First-principles data

Calculations on an isolated sheet of titanium disulphide (bilayer, one layer rotated by 180°, S directly above Ti) with r2SCAN meta-GGA (remark: doubtful: so small a gap may close between the k-points) yield a calculated energy gap of 0.07 eV.

Calculations on an isolated sheet of platinum ditelluride with r2SCAN meta-GGA yield a conduction band minimum below the vacuum level of 4.09 eV.

Calculations on an isolated sheet of Sb2SeTe2 with PBE+D3(BJ) (remark: doubtful) yield a conduction band minimum below the vacuum level of 4.55 eV.

Calculations on a sheet of InTe (two layers, turned 180°, Te over a hollow) with r2SCAN meta-GGA yield an ionization potential of 5.26 eV.